Computed values

Compound & Case & Functional & Remark & Atomic s spin population ρ$_{s}$ in the PAW sphere [electrons] & n$_{p}$↑ − n$_{p}$↓ within the atomic PAW sphere [electrons] & d-orbital spin population in the atom's PAW sphere [electrons] \\
\hline
InGaZnO$_{4}$ with an amorphous structure & In atom (neighbours O at 2.10, 2.10, 2.12, 2.22 and 2.33 Å; nearest metal Zn at 2.95 Å; 2.51 Å from the defect) at an O vacancy (charge +1; the missing O was bonded to 1 In and 3 Ga; nearest metals Ga at 2.0 Å, Ga at 2.3 Å, Ga at 2.4 Å, In at 2.5 Å and Ga at 3.7 Å) & r²SCAN & a learned potential made the glass; it may ionize in a larger cell; this form is never the stable one in HSE06 & 0.004 & 0.001 & 0.001 \\